Calculated properties

At the r2SCAN level, Ni2IrZn6 (P-3m1) shows a 450 nm reflectance of 49 %, a 550 nm reflectance of 58 %, a 633 nm reflectance of 60 % and a 650 nm reflectance of 60 %.
At the r2SCAN level, La2Ag4Ga3Sn (P-4m2) shows a Sn 5p projected DOS at the Fermi level (states/eV per Sn atom) of 0.33.
At the r2SCAN level, Ba3(Te2O5)(TeO3)Br2 (Pnma) shows a Br 4p orbital occupancy per atom of 5.7, a centroid of the occupied Br 4p PDOS (E_VBM = 0) of -0.88 eV, an O 2p orbital occupancy per atom of 5.1 and a centroid of the occupied O 2p PDOS (E_VBM = 0) of -2.06 eV.
According to r2SCAN, La8CoIn2 (C2/m) has a net magnetic moment μ of 0.00 Bohr magnetons per atom.
According to r2SCAN, LiTl3O4 (I-42m) has a formation energy per atom of -0.91 eV/atom.
According to r2SCAN+rVV10, C5H4O2N2 (P2_1) has a m*_DOS (electrons) of 13 m_0, an effective density of states for electrons at room temperature of 1.2e+21 cm⁻³, an energy difference between the first and second conduction bands of 0.00 eV, a mh* of 3.4 m_0, a hole DOS effective mass of 5.3 m_0 and a hole effective density of states (Nv) at room temperature of 3e+20 cm⁻³.
At the r2SCAN+rVV10 level, Tl3MnHf2Se6 (C2/m) shows an average QTAIM charge of Tl of 0.45 e, an average QTAIM charge of Mn of 1.18 e, an average QTAIM charge of Hf of 2.08 e and an average QTAIM charge of Se of -1.11 e.
At the r2SCAN+U+rVV10 level, In2VCl2F2 (C2/m) shows a maximum integrated spin magnetization within an atomic sphere of 2.20 μ_B.
At the HSE06 level, DyAgSe2 (I4_1md) (remark: 4f levels left out) shows a calculated energy gap of 1.43 eV.
At the r2SCAN level, ScTiIn (Cmcm) (remark: metallic, and in good metals electrons carry most of the heat) shows a ratio of bulk modulus to shear modulus of 1.92, a vl of 4.99 km/s, a shear sound velocity of 2.76 km/s, a mean sound speed of 3.08 km/s, a ΘD of 333 K and a minimum lattice thermal conductivity of 0.77 W m-1 K-1.
At the r2SCAN level, MgNiRhZn (F-43m) shows a shortest Mg–Ni distance of 2.58 Å, a shortest Mg–Rh distance of 2.58 Å and a shortest Ni–Zn distance of 2.58 Å.
According to r2SCAN, RaBe3O4 (P-62c) has an average QTAIM atomic volume of Ra of 25.4 Å3, an average QTAIM atomic volume of Be of 1.5 Å3 and an average QTAIM atomic volume of O of 14.9 Å3.
At the r2SCAN level, MgHf5Ir6 (Immm) shows a formation energy per atom of -0.95 eV/atom.
At the r2SCAN+rVV10 level, Na2MgI2Br2 (Cmmm) shows an I 5p orbital occupancy per atom of 5.7, a centroid of the occupied I 5p PDOS (E_VBM = 0) of -1.10 eV, a Br 4p orbital occupancy per atom of 5.7 and a centroid of the occupied Br 4p PDOS (E_VBM = 0) of -1.80 eV.
At the HSE06 level, Ba3CaPdO6 (R-3c) shows a calculated direct band gap of 3.51 eV and a calculated Eg (with SOC) of 3.51 eV.
According to r2SCAN+rVV10, BaCaMgAs2 (Cmc2_1) has a me* along a of 0.17 m_0, an electron effective mass along c of 0.71 m_0 and an electron mass parallel to the b-axis of 0.96 m_0.